Calculated properties

## HfNi5 (No. 191)
DFT (r2SCAN) results
mean Bader basin volume (Hf): 13.5 Å³
mean Bader basin volume (Ni): 12.1 Å³

## MgAu6Ge2 (No. 12)
DFT (r2SCAN) results
energy of formation: -0.1 eV per atom